baddeleyite (zirconia), barium atom occupying a zirconium lattice site, charge -1, spin 1/2, about C1 symmetry, nucleus: Zr with 7 O at 2.05 to 2.23 Å, 2.19 Å from the atom with the most spin; PBEsol on HSE06 geometries (remark: this charge is never the stable one; the isotropic part lacks core polarization); axial ⁹¹Zr hyperfine coupling b (A∥ = a + 2b): 0.23 MHz
zirconium silicate [I41/amd], yttrium atom occupying a zirconium lattice site adjacent to a lanthanum atom occupying a zirconium lattice site, charge 0, spin 1, about C1 symmetry, nucleus: Zr with 8 O at 2.05 to 2.30 Å, 2.12 Å from the atom with the most spin; r2SCAN on HSE06 geometries (remark: the defect's images may have set the spin's place; the isotropic part lacks core polarization; in a test radical the isotropic part was over 25% off the all-electron value); axial ⁹¹Zr hyperfine coupling b (A∥ = a + 2b): 0.23 MHz